| formula | symmetry | functional | result |
|---|---|---|---|
| CsBe<sub>3</sub>Si<sub>5</sub>P<sub>9</sub> | P222<sub>1</sub> | r2SCAN+rVV10 | bulk elastic modulus 81 GPa |
| ScSbTe<sub>3</sub> | Pnma | HSE06+D3 | enthalpy of formation -0.8 eV per atom |
| Zr<sub>6</sub>Cu<sub>3</sub>P<sub>8</sub> (zirconium copper phosphide) | P-6m2 | r²SCAN | enthalpy of formation -1.1 eV per atom |
| K<sub>3</sub>AuO<sub>2</sub> (potassium gold oxide) | C2/c | r²SCAN | enthalpy of formation -1.1 eV per atom |